{"compound": "Zr4MoIr3", "space_group": "I4/mmm", "method": "r2SCAN meta-GGA", "NN Zr–Ir separation [angstrom]": 2.85, "NN Zr–Mo separation [angstrom]": 2.85}
{"compound": "Y6SiTe3S2", "space_group": "C2/m", "method": "r2SCAN+rVV10", "NN Y–Si separation [angstrom]": 2.78, "NN Y–S separation [angstrom]": 2.80, "NN Y–Te separation [angstrom]": 3.11}
{"compound": "CaTi2O5", "space_group": "Cmcm", "method": "r2SCAN meta-GGA", "NN Ti–O separation [angstrom]": 1.67, "NN Ca–O separation [angstrom]": 2.24}
{"compound": "Sc5Au2In4", "space_group": "Pbam", "method": "r2SCAN meta-GGA", "NN Sc–Au separation [angstrom]": 2.78, "NN Au–In separation [angstrom]": 2.91, "NN Sc–In separation [angstrom]": 3.08}
{"compound": "Ca2FeN2", "space_group": "Pnma", "method": "r2SCAN meta-GGA", "NN Fe–N separation [angstrom]": 1.83, "NN Ca–N separation [angstrom]": 2.28}
{"compound": "Hf10VSnSb4", "space_group": "I422", "method": "r2SCAN meta-GGA", "nearest-neighbour spacing d(Hf–Hf) [angstrom]": 2.80, "NN V–Sn separation [angstrom]": 2.80, "NN Hf–V separation [angstrom]": 2.86, "NN Hf–Sb separation [angstrom]": 2.91}
{"compound": "Cu3Cr4Se8", "space_group": "Imm2", "method": "r2SCAN meta-GGA", "NN Cu–Se separation [angstrom]": 2.32, "NN Cr–Se separation [angstrom]": 2.51}
{"compound": "Sr2Pt2In3", "space_group": "C2/m", "method": "r2SCAN meta-GGA", "NN Pt–In separation [angstrom]": 2.76, "NN Sr–Pt separation [angstrom]": 3.15}
{"compound": "Ba2GeBi2", "space_group": "P21/c", "method": "r2SCAN+rVV10", "nearest-neighbour spacing d(Ge–Ge) [angstrom]": 2.45, "NN Ge–Bi separation [angstrom]": 2.70, "NN Ba–Ge separation [angstrom]": 3.50, "NN Ba–Bi separation [angstrom]": 3.53}
{"compound": "Tl2BaGeBr6", "space_group": "P21/c", "method": "r2SCAN+rVV10", "NN Ge–Br separation [angstrom]": 2.80, "NN Ba–Br separation [angstrom]": 3.17, "NN Tl–Br separation [angstrom]": 3.22}
{"compound": "VNi14Pt", "space_group": "P4/mmm", "method": "r2SCAN meta-GGA", "nearest-neighbour spacing d(Ni–Ni) [angstrom]": 2.45, "NN Ni–Pt separation [angstrom]": 2.50, "NN V–Ni separation [angstrom]": 2.50}
{"compound": "LiZnFeF6", "space_group": "P321", "method": "r2SCAN+U", "NN Fe–F separation [angstrom]": 1.93, "NN Li–F separation [angstrom]": 1.98, "NN Zn–F separation [angstrom]": 2.00}
{"compound": "cadmium metasilicate", "space_group": "P21/c", "method": "r2SCAN meta-GGA", "NN Si–O separation [angstrom]": 1.60, "NN Cd–O separation [angstrom]": 2.18}
{"compound": "SrZnBiH", "space_group": "P3m1", "method": "r2SCAN meta-GGA", "NN Zn–H separation [angstrom]": 1.69, "NN Sr–H separation [angstrom]": 2.63, "NN Zn–Bi separation [angstrom]": 2.73}
{"compound": "Pd2VSe4", "space_group": "C2/m", "method": "r2SCAN meta-GGA", "NN Pd–Se separation [angstrom]": 2.52, "NN V–Se separation [angstrom]": 2.53}
{"compound": "CaZr2Ir3", "space_group": "P4/mmm", "method": "r2SCAN meta-GGA", "NN Zr–Ir separation [angstrom]": 2.73, "NN Ca–Ir separation [angstrom]": 3.13}
{"compound": "Rb2NiBr2Cl4", "space_group": "I4/mmm", "method": "r2SCAN+U+rVV10", "NN Ni–Cl separation [angstrom]": 2.23, "NN Ni–Br separation [angstrom]": 2.40, "NN Rb–Cl separation [angstrom]": 3.46}
{"compound": "PaI3Br", "space_group": "C2/m", "method": "r2SCAN+rVV10", "NN Pa–Br separation [angstrom]": 2.90, "NN Pa–I separation [angstrom]": 2.93}
{"compound": "zinc chloroborate", "space_group": "R3c", "method": "r2SCAN meta-GGA", "NN B–O separation [angstrom]": 1.37, "NN Zn–O separation [angstrom]": 2.01, "NN Zn–Cl separation [angstrom]": 2.49}
{"compound": "Pt2Ag7Au2", "space_group": "C2/m", "method": "r2SCAN meta-GGA", "nearest-neighbour spacing d(Ag–Ag) [angstrom]": 2.71, "nearest-neighbour spacing d(Pt–Pt) [angstrom]": 2.75, "NN Pt–Ag separation [angstrom]": 2.76, "NN Ag–Au separation [angstrom]": 2.79, "nearest-neighbour spacing d(Au–Au) [angstrom]": 2.79}
{"compound": "Y2Ni15Ru2", "space_group": "R-3m", "method": "r2SCAN meta-GGA", "nearest-neighbour spacing d(Ni–Ni) [angstrom]": 2.38, "nearest-neighbour spacing d(Ru–Ru) [angstrom]": 2.39, "NN Y–Ni separation [angstrom]": 2.92}
{"compound": "Zr5Cr", "space_group": "C2/m", "method": "r2SCAN meta-GGA", "NN Zr–Cr separation [angstrom]": 2.91, "nearest-neighbour spacing d(Zr–Zr) [angstrom]": 3.03}
{"compound": "Nb2Mo3", "space_group": "P4/mmm", "method": "r2SCAN meta-GGA", "nearest-neighbour spacing d(Mo–Mo) [angstrom]": 2.74, "NN Nb–Mo separation [angstrom]": 2.77}
{"compound": "LaZn3As3", "space_group": "P63/mmc", "method": "r2SCAN meta-GGA", "NN Zn–As separation [angstrom]": 2.42, "NN La–As separation [angstrom]": 3.04}
{"compound": "Ba4La3F17", "space_group": "P1", "method": "r2SCAN meta-GGA", "NN La–F separation [angstrom]": 2.38, "NN Ba–F separation [angstrom]": 2.62, "nearest-neighbour spacing d(F–F) [angstrom]": 2.77}
{"compound": "TiV4Cr", "space_group": "P21/m", "method": "r2SCAN meta-GGA", "nearest-neighbour spacing d(V–V) [angstrom]": 2.55, "NN V–Cr separation [angstrom]": 2.62, "NN Ti–V separation [angstrom]": 2.64}
{"compound": "Ti3PdN", "space_group": "Pm-3m", "method": "r2SCAN meta-GGA", "NN Ti–N separation [angstrom]": 2.05, "NN Ti–Pd separation [angstrom]": 2.89}
{"compound": "LaAu2Zn2", "space_group": "P4/nmm", "method": "r2SCAN meta-GGA", "NN Au–Zn separation [angstrom]": 2.51, "NN La–Zn separation [angstrom]": 3.39}
{"compound": "Ti3AuN", "space_group": "Pm-3m", "method": "r2SCAN meta-GGA", "NN Ti–N separation [angstrom]": 2.06, "NN Ti–Au separation [angstrom]": 2.91}
{"compound": "LiNbIrAl", "space_group": "F-43m", "method": "r2SCAN meta-GGA", "NN Li–Al separation [angstrom]": 2.66, "NN Li–Nb separation [angstrom]": 2.66, "NN Nb–Ir separation [angstrom]": 2.66}
{"compound": "Mg3Zr2Ti2", "space_group": "Cmmm", "method": "r2SCAN meta-GGA", "NN Zr–Ti separation [angstrom]": 2.97, "nearest-neighbour spacing d(Mg–Mg) [angstrom]": 2.98}
{"compound": "C20H13BrO5", "space_group": "P-1", "method": "r2SCAN+rVV10", "NN C–H separation [angstrom]": 1.08, "NN C–O separation [angstrom]": 1.21, "nearest-neighbour spacing d(C–C) [angstrom]": 1.37, "NN C–Br separation [angstrom]": 1.90}